Computed values

With DFT (r2SCAN), we obtain for ZnTeO4 (#216) an electron effective mass of 0.32 electron masses.
With DFT (PBE), we obtain for SiO2 (#139) (+1% equibiaxial strain in (001)) an electron effective mass of 0.58 electron masses. Experiment gives SiO2 (amorphous) an electron mass of 0.5 m_e (film, tunnelling effective mass, thermally grown thin oxide, Fowler-Nordheim tunnelling).
Calculations on BAlN2 (#115) (-1% equibiaxial strain in (001)) with DFT (PBEsol) yield an electron effective mass of 0.43 electron masses.
Calculations on Sn2Ge3SiN8 (#5) (ε_biax = +3.6% in the (001) plane, all other strains zero) with DFT (PBE) yield an electron effective mass of 0.11 electron masses.
Calculations on Sn2Pt2S7Se (#8) (-1% [010] uniaxial strain) with DFT (PBE) yield an electron effective mass of 0.45 electron masses.
Calculations on SiSbAsO7 (#173) with r2SCAN+rVV10 yield an electron effective mass of 0.49 electron masses.
With SCAN, we obtain for Pb3Zr2O7 (#139) an electron effective mass of 0.43 electron masses.
Calculations on Sn2SSe3 (P-3m1) (+1% biaxial strain in the (0001) plane, other dimensions held) with GLLB-SC yield an electron effective mass of 0.40 electron masses.
Calculations on NaCl-type CaSe (-0.75% [110] uniaxial strain) with DFT (PBEsol) (remark: doubtful) yield an electron effective mass of 0.37 electron masses.
Calculations on YSc2InN4 (Pmm2) (+2% biaxial strain in the (001) plane, other dimensions held) with DFT (PBEsol) yield an electron effective mass of 0.26 electron masses.
With DFT (LDA), we obtain for HgBe2S3 (P63mc) an electron effective mass of 0.21 electron masses.
With DFT (LDA), we obtain for SiC (P63/mmc) an electron effective mass of 0.16 electron masses. In experiments on SiC (α, P63mc), the electron mass is 0.6 m_e (averaged effective mass).
Calculations on ScTaO4 (#7) (at 6 GPa) with vdW-DF-C09 yield an electron effective mass of 1.64 electron masses.
With LDA+U, we obtain for Sr3SnTi2O9 (#65) (remark: doubtful) an electron effective mass of 1.38 electron masses.
With DFT (r2SCAN), we obtain for K4Cl3Br (R-3m) (+3% biaxial strain in the (0001) plane) an electron effective mass of 0.44 electron masses.
Calculations on SnGeO2 (#129) (ε_biax = +1.6% in the (001) plane, all other strains zero) with r2SCAN+rVV10 yield an electron effective mass of 0.28 electron masses.
Calculations on spinel CdIn2O4 (#227) (+2.4% equibiaxial strain in (001)) with AM05 yield an electron effective mass of 0.14 electron masses.
Calculations on GeSiO4 (#82) (+1.2% equibiaxial strain in (110)) with revTPSS yield an electron effective mass of 0.55 electron masses.
With DFT (PBEsol), we obtain for ScGaO3 (#12) an electron effective mass of 0.43 electron masses.
Calculations on CdHgBeTe3 (#156) (+1.5% [1-100] uniaxial strain) with DFT (PBE) yield an electron effective mass of 0.05 electron masses.
With revPBE, we obtain for quartz-type GeO2 (+3% equibiaxial strain in (0001)) an electron effective mass of 0.44 electron masses.
With DFT (PBEsol), we obtain for Y3Sn6N11 (#100) an electron effective mass of 0.19 electron masses.
Calculations on Mg2CdZnS4 (#8) with DFT (r2SCAN) yield an electron effective mass of 0.22 electron masses.
Calculations on MoCl6 (#229) with DFT (r2SCAN) yield an electron effective mass of 2.42 electron masses.
With DFT (PBE), we obtain for Pb2ZrSnO6 (#25) an electron effective mass of 0.37 electron masses.
With DFT (PBE), we obtain for Cs2PbGeI6 (P4/mmm) an electron effective mass of 0.18 electron masses.
With DFT (PBE), we obtain for SrCaTi2O6 (#121) (-1.5% equibiaxial strain in (001)) (remark: doubtful) an electron effective mass of 0.86 electron masses.
Calculations on Y3Sc2InN6 (#10) (-0.75% [100] uniaxial strain) with DFT (PBE) yield an electron effective mass of 0.26 electron masses.
Calculations on Al2SiGeO7 (#8) with DFT (r2SCAN) yield an electron effective mass of 0.46 electron masses.
Calculations on Sn2S3Se (#8) (at 1.5 GPa) with r2SCAN+rVV10 (remark: doubtful) yield an electron effective mass of 0.33 electron masses.
Calculations on ZrSiC2 (#156) with SCAN (remark: doubtful) yield an electron effective mass of 0.26 electron masses.
With PBE+D4, we obtain for BaMgSe2 (#166) an electron effective mass of 0.41 electron masses.